DFT results

1. Ba2AgSi3 (space group Fddd, #70): DFT (r2SCAN) C44 31.6 GPa, C55 32.7 GPa, C66 49.2 GPa
2. BaNi2Al2 (space group P4/nmm, #129): DFT (r2SCAN) bare Drude plasma energy 4.22 eV, smallest principal Drude plasma energy ħω_p 2.59 eV, energy of the lowest plasmon mode 11.44 eV, plasmonic FOM (−Re ε/Im ε) at 633 nm 0.56, solar absorptance αs (opaque) 37 %, daylight transmittance of a 10 nm film 35 %
3. Sc5Mg2Rh2Cu (space group P4/mbm, #127): DFT (r2SCAN) R at λ = 450 nm 49 %, R at λ = 550 nm 51 %, R at λ = 633 nm 56 %, R at λ = 650 nm 57 %
4. Au7Sn2Ge2 (space group C2/m, #12): DFT (r2SCAN) bare Drude plasma energy 5.09 eV, smallest principal Drude plasma energy ħω_p 3.99 eV, energy of the lowest plasmon mode 11.42 eV, plasmonic FOM (−Re ε/Im ε) at 633 nm 0.87, solar absorptance αs (opaque) 25 %, daylight transmittance of a 10 nm film 19 %